Computed values

formula	symmetry	system	functional	result
Nb3As2	P4/m, tetragonal	-	rSCAN	density of states N(E) averaged over approximately E_F ± 0.4 eV 0.546 states/eV per atom
La4BiS7	P-4m2	at 1 GPa	r²SCAN	density of states N(E) averaged over approximately E_F ± 0.4 eV 0.205 states/eV per atom
BiPtS	P2_13, cubic	-	LAK	density of states N(E) averaged over approximately E_F ± 0.4 eV 0.430 states/eV per atom
ZnCu2GeSTe3	Amm2, orthorhombic	at 6 GPa	r²SCAN	density of states N(E) averaged over approximately E_F ± 0.4 eV 0.258 states/eV per atom
NbSe2	P6_3mc, hexagonal	+1% uniaxial strain along [11-20]	r2SCAN+D3(BJ)	density of states N(E) averaged over approximately E_F ± 0.4 eV 0.723 states/eV per atom; strain energy per atom 0.755 meV/atom; uniaxial stress (tension positive) 1.290 GPa
NbZr5C5	C2/m, monoclinic	+1.5% uniaxial strain along [001]	r²SCAN	density of states N(E) averaged over approximately E_F ± 0.4 eV 0.315 states/eV per atom; strain energy per atom 3.339 meV/atom; uniaxial stress (tension positive) 5.155 GPa
Hf3Zr2MnGaSb2	Amm2	spins alternating (100) planes	HSE03	density of states N(E) averaged over approximately E_F ± 0.4 eV 0.438 states/eV per atom; largest local spin magnetic moment μ_spin 4.427 μB; E − E_FM (FM-initialized reference) 112.1 meV per Mn atom
HgCdSe2	P4/mmm, tetragonal	at 0.5 GPa	TM	density of states N(E) averaged over approximately E_F ± 0.4 eV 0.393 states/eV per atom